DFT results

Calculations on a C atom (in C4H10AlO; bonded to 3 H and Al) of reacted AlMe2(OiPr) (split into C4H10AlFO (with F from the slab, on F) and CH3 (on Si)) on β-Si3N4(0001) with 6.0 F and 6.0 NH per nm² (coverage 0.67 per nm²) with r2SCAN ΔSCF on r2SCAN+rVV10 geometries (remark: not checked against measurements; other products may be lower) yield a core-level C 1s binding-energy shift (relative to C bonded to 3 H and Al in gaseous AlMe2(OiPr)) of -0.77 eV, an initial-state part of the C 1s shift (relative to C bonded to 3 H and Al in gaseous AlMe2(OiPr)) of -0.06 eV and a final-state (screening) part of the C 1s shift (relative to C bonded to 3 H and Al in gaseous AlMe2(OiPr)) of -0.71 eV.

With B2GP-PLYP-D3(BJ)//ωB97X-D3(BJ), we obtain for the gas-phase dissociative ionization e⁻ + GeCl2(py) → GeCl(py) + Cl⁺ + 2 e⁻ (py: pyridine) (remark: not checked against measurements) a thermochemical threshold energy at 0 K of 16.94 eV.

With r2SCAN+rVV10, we obtain for P42/nmc-phase ZrO2 whose cation sites are 3.12% Be and whose O sites are 1.56% vacant, the vacancies compensating the dopant (clamped to the polar phase's (001) plane at -2% biaxial strain, in its own lowest orientation, one quasi-random Zr31BeO63 cell) a density of 6.076 g/cm³ and an effective polar phonon frequency of 239 cm-1.

With r2SCAN, we obtain for an In atom (with a share of the trapped electrons; neighbours O at 2.09, 2.22, 2.25 and 2.47 Å; nearest metal Zn at 2.91 Å; 3.88 Å from the defect) at an O vacancy holding one H (charge -1; as H on metal; the missing O was bonded to 1 In and 3 Zn; nearest metals Zn at 2.0 Å, Zn at 2.1 Å, Zn at 2.4 Å, In at 2.5 Å and Zn at 3.1 Å) in a-In-Zn-O (cation ratio In:Zn = 1:3) (remark: not checked against measurements; a learned potential made the glass; it may ionize in a larger cell; metals trap two of the electrons, and in HSE06 such forms are almost never as stable as charge +1; includes a lasting rearrangement of the glass; without the cell's charged background, about 0.2 eV higher per unit of positive charge; with the core hole its sign may differ) an initial-state In 1s binding-energy shift (relative to its element's mean in the defect-free film) of 0.31 eV and an initial-state In 1s binding-energy shift (relative to the same atom without the defect) of 0.49 eV.

With RPBE//r2SCAN+rVV10, we obtain for the reaction NH2(g) + H* → NH3(g) (abstraction by a radical) at a surface Si atom on 4H-SiC(0001):H surface (0.98 nm² cell) (remark: r2SCAN+rVV10 missed its lab check on barriers) an activation barrier (from the adsorbed state) of 0.02 eV, a transition-state energy (relative to the separated reactants) of 0.05 eV, a reverse barrier (from the adsorbed products) of 1.05 eV and an overall barrier (largest rise from any state to a later one, desorption included) of 0.05 eV.

With r2SCAN, we obtain for yttrium replacing boron (YB) in cubic boron monoarsenide (F-43m) (neutral, Y relaxed off the site, like an interstitial beside a vacancy) a displacement of Y from the lattice site of 1.01 Å.

Calculations on substitutional Al on the Ti site in the TiN(001)/m-HfO2(010)/TiN(001) metal–insulator–metal stack (in the electrode's outer plane at interface 1, at a site bonded to 5 N + 1 O, 9.4×10¹³ per cm²) with LAK (remark: one site in one model; not checked against measurements) yield a formation energy at the electrode's Fermi level (against fcc Al and hcp Ti) of 1.46 eV.

Calculations on InAs (space group F-43m) doped with 6.6×10²⁰ cm⁻³ C occupying 3.7% of the As sublattice (periodic array of neutral dopants, at the undoped r2SCAN+rVV10 lattice, no spin-orbit coupling) with r2SCAN (remark: the same calculation in HSE06 missed its lab check) yield a rise of the absorption edge (undoped host with as many holes in rigid bands) of 0.431 eV, an optical effective mass (undoped host with as many holes in rigid bands) of 0.478 m_e and a unscreened plasma energy (undoped host with as many holes in rigid bands) of 1.38 eV.

Calculations on Cl/NiAl(110) adlayer system with atomic Cl on the mixed Al/Ni termination (0.94 nm² cell) with rev-vdW-DF2 yield a work function (1.1 per nm²) of 4.90 eV, a mean Bader charge per adsorbate (1.1 per nm²) of -0.70 e, a work function (6.4 per nm²) of 5.08 eV, a mean Bader charge per adsorbate (6.4 per nm²) of -0.72 e, a work function (8.5 per nm²) of 5.05 eV and a mean Bader charge per adsorbate (8.5 per nm²) of -0.72 e.

Calculations on Mo(CO)6 adsorbed on a full inhibitor layer of butylamine (bound by BuNH2 → C4H10N* + ½ H2; 5.9 per nm²), less one molecule per cell, on bare molybdenum(110) (1.54 nm² cell, gas at 10 Pa) with transition-state theory on rev-vdW-DF2//r2SCAN+rVV10 (remark: not checked against measurements; it binds more strongly between the inhibitors; its electronic state is in doubt; with estimated vibrations) yield a log10 of the equilibrium fractional coverage by the intact molecule, ignoring reactions (250 °C) of -9.5.

With r2SCAN ΔSCF on r2SCAN+rVV10 geometries, we obtain for a C atom (bonded to H, 2 C and Ru; one of 9 alike) of intact adsorbed RuCp2 on Ru(0001)-(2×2) with 0.25 ML of O in hcp sites (coverage 0.99 per nm²) (remark: its lab check passed, but had no case like this; the hole is probably overscreened in this small cell; a charge-transfer final state, so the main line may lie higher) a core-level C 1s binding energy (from the Fermi level, calibrated to one measured line) of 284.85 eV.

With HSE06-D3(BJ)//r2SCAN+rVV10, we obtain for the reaction [C5H8O2]H* + RuO4 → [C5H8O2]ORuO2(OH)* at a full inhibitor layer of pivalic acid (bound by tBuCOOH + OH* → C5H9O2* + H2O; 2.8 per nm²), less one molecule per cell, on amorphous SiO2 surface with an OH density of 4.1 nm⁻² (1.45 nm² cell) (remark: not checked against measurements; one patch of a glass that a learned potential made; the slab has a lower form) a reaction energy (from the separated reactants to the adsorbed products) of -2.09 eV.

With r2SCAN-D4//ωB97X-D3(BJ), we obtain for the gas-phase dissociative ionization e⁻ + Si(vinyl)F2 → Si(vinyl)F + F⁺ + 2 e⁻ (remark: not checked against measurements) a thermochemical threshold energy at 0 K of 22.84 eV.

Calculations on MoCl5 adsorbed on a full inhibitor layer of acetic acid (bound by AcOH + OH* → C2H3O2* + H2O; 5.7 per nm²), less one molecule per cell, on OH-covered wurtzite CoO(0001) (5.7 bridging OH/nm²) as a model for the native oxide on Co (1.40 nm² cell) with rev-vdW-DF2//r2SCAN+rVV10 (remark: not checked against measurements; it binds more strongly between the inhibitors; this method nearly closes the oxide's gap) yield a molecular adsorption energy (negative if bound) of -1.23 eV.

Calculations on CO/β-Mo2N(001) (mixed Mo/N termination) with r2SCAN+rVV10//rev-vdW-DF2 (remark: the same calculation in rev-vdW-DF2 missed its lab check on binding energies) yield a harmonic free energy of adsorption at 10 Pa (200 °C) of -0.97 eV, a harmonic free energy of adsorption at 10 Pa (300 °C) of -0.73 eV and a harmonic free energy of adsorption at 10 Pa (400 °C) of -0.49 eV.

With transition-state theory on r2SCAN+rVV10 with PBEsol's prefactor, we obtain for a single Ru adatom on the Cu_0.75Mn_0.25 top layer of Cu(100) (remark: not checked against measurements; functionals disagree on its spin; the added element's arrangement is assumed) a rate per path of hopping in the easiest direction (25 °C) of 190 s⁻¹, a rate per path of hopping in the easiest direction (100 °C) of 22000 s⁻¹, a rate per path of hopping in the easiest direction (250 °C) of 5e+06 s⁻¹ and a rate per path of hopping in the easiest direction (400 °C) of 1e+08 s⁻¹.

Calculations on interstitial O in monoclinic ZrO2 (P21/c) (charge -1, spin 1/2, about C1 symmetry, nucleus: Zr with 8 O at 2.08 to 2.33 Å, 2.11 Å from the atom with the most spin) with HSE06 (remark: this charge is never the stable one; the isotropic part is numerically unsure by about 3 MHz; the isotropic part lacks core polarization) yield a principal ⁹¹Zr hyperfine value (smallest in size) of 14.8 MHz, a principal ⁹¹Zr hyperfine value (middle in size) of 15.4 MHz and a principal ⁹¹Zr hyperfine value (largest in size) of 16.2 MHz.

With HISS + transition-state theory with a kT/h prefactor, we obtain for near-interface regular Ga–O bond, a-HfO2 on a-InGaZn4O7 (2.1 Å into the amorphous InGaZn4O7 from interface 1, total charge 0, reaction: Ga-O + H2 → Ga-H + H-O) (remark: one path at one site in one model; not checked against measurements) a log10 of the zero-point-corrected forward rate per second (at 125 °C) of 9.3 and a log10 of the zero-point-corrected forward rate per second (at 400 °C) of 11.0.

Calculations on the gas-phase dissociation TeMe(NCO) → TeMe + NCO with ωB97M-V//ωB97X-D3(BJ) (remark: not checked against measurements) yield a bond dissociation energy at 0 K of 2.51 eV.

With r2SCAN, we obtain for an In atom (neighbours O at 2.10, 2.18, 2.20 and 2.21 Å; nearest metal In at 3.09 Å; 1.87 Å from the defect) with the most spin in its sphere at an O vacancy (charge +1; the missing O was bonded to 3 In; nearest metals In at 1.9 Å, In at 2.1 Å, In at 2.7 Å, Zn at 3.2 Å and In at 3.6 Å) in amorphous oxide with a metal composition of In:Ga:Zn = 3:1:1 (remark: a learned potential made the glass; this form is never the stable one in HSE06) a net s spin on the atom (in its PAW sphere) of 0.069 electrons, a net p spin on the atom (in its PAW sphere) of 0.072 electrons and a net d spin on the atom (in its PAW sphere) of 0.007 electrons.

Calculations on the fcc Cu(111)/TiN(111)/fcc Cu(111) junction with 7 atomic layers of N-terminated rock-salt TiN (listed from the bottom up, matched at 13:9:13 surface cells, strained by up to 1%, each crystal's close-packed rows turned from the last one's by 14° then 14°, the two leads twinned) with r2SCAN (remark: this method missed its lab check; an idealized interface) yield a work of adhesion (between the TiN and the upper Cu) of 1.85 J/m².

With LAK + Boltzmann transport with a constant mean free path, we obtain for L10 RhV (r2SCAN structure) (remark: not checked against measurements; the lattice has imaginary phonons at 295 K in one or more functionals) a transverse orbital magnetoresistance Δρ/ρ (averaged over three axes, with field times mean free path at 100 T nm) of 0.35 %, a transverse orbital magnetoresistance Δρ/ρ (averaged over three axes, with field times mean free path at 1000 T nm) of 10 %, a longitudinal orbital magnetoresistance Δρ/ρ (averaged over three axes, with field times mean free path at 100 T nm) of 0.15 % and a longitudinal orbital magnetoresistance Δρ/ρ (averaged over three axes, with field times mean free path at 1000 T nm) of 4.4 %.

Calculations on the gas-phase dissociative ionization e⁻ + Ga(OEt) → Ga⁺ + OEt + 2 e⁻ with r2SCAN-D4//ωB97X-D3(BJ) (remark: not checked against measurements; a structure keeps a stray imaginary mode) yield a thermochemical threshold energy at 0 K of 10.08 eV.

With HSE06 on r2SCAN+rVV10 geometries, we obtain for (Ga, H) co-doped rutile TiO2 (1 Ti-site Ga and 1 interstitial H in 8 f.u.) (lowest arrangement found, stress-free, space group P1) (remark: not checked against measurements) a theoretical band gap of 3.74 eV.

Calculations on gaseous TaO2F (name: fluorodioxotantalum) with r2SCAN-D4//ωB97X-D3(BJ) (remark: not checked against measurements) yield a vertical ionization energy of 10.60 eV, an adiabatic ionization energy of 10.33 eV, a vertical electron affinity of 2.59 eV, an adiabatic electron affinity of 2.67 eV and an anion vertical detachment energy of 2.90 eV.

Calculations on NH3 adsorbed on GaAs(110) with one OH on each top Ga and one H on each top As (coverage 0.74 per nm², reacted: NH4 (with H from the surface, unbound)) with RPBE-D3//r2SCAN+rVV10 (remark: not checked against measurements; the surface is metastable, as it has a lower form; other products may be lower) yield a reactive adsorption energy from the gas (negative if exothermic) of -1.15 eV.

With PBEsol, we obtain for 3-atom rhenium cluster on the (110) surface of tungsten (lowest form found, unreacted with the surface) (remark: the same calculation in r2SCAN+rVV10 missed its lab check) a binding energy per atom against isolated adatoms (positive if bound) of 0.12 eV, an energy to detach one atom as an isolated adatom of 0.41 eV, an energy per atom relative to the bulk metal of 1.04 eV and a binding energy per atom against free atoms (positive if bound) of 7.75 eV.

With RPBE//r2SCAN+rVV10, we obtain for the reaction SiH3CH3(g) → SiH2CH3* + H* (dissociative adsorption; SiH2CH3 goes to the Ge atom and H to the Si atom) at two bonded surface atoms (bare Si and bare Ge) on otherwise hydrogen-covered silicon (110) surface (1.25 nm² cell) (remark: not checked against measurements) an adsorption energy before reaction (negative if bound) of 0.14 eV and a reaction energy (from the separated reactants to the product) of -1.26 eV.

With B3LYP-D4/C-PCM, we obtain for the third saddle point along the reaction path for In–P bond rupture by H3PO4 in water-solvated InCl2(H2O)-PH2 (cluster model for InP) (3 further explicit waters, etchant at 1 mol/L, a path on which the metal first binds the new group; at this point: In-P breaks) a In-P distance (bond to the leaving group) of 3.782 Å and a magnitude of the imaginary frequency of 49 cm-1.

With r2SCAN on r2SCAN+rVV10 geometries, we obtain for a C atom (bonded to 3 H and N; one of 4 alike) of gaseous bis(1-dimethylamino-2-propoxo)nickel (Ni(dmap)2) (isolated molecule) a Bader charge of C (ground state) of 0.33 e, a Bader charge of C (with the core hole, counting its charge) of -0.78 e and a range of the initial-state C 1s shifts over the like atoms (highest less lowest) of 0.14 eV.

With HSE06 on HSE06+D3(BJ) geometries, we obtain for an Al atom (bonded to 6 O at 1.83 to 1.99 Å; 2.6 Å into the amorphous Al2O3 from the interface) in a stack of amorphous Al2O3 film on SnO(001) (remark: one small model of the interface) an intrinsic-atomic-orbital (IAO) charge of Al (ground state) of 1.28 e.

With HSE06 on r2SCAN+rVV10 geometries, we obtain for rock salt GaN with Zn on 25% of the cation sites and Hf on 25% of the cation sites (stress-free, one quasi-random Ga24Zn12Hf12N48 cell) (remark: this method missed its lab check) a theoretical band gap (counting any defect levels) of 2.76 eV.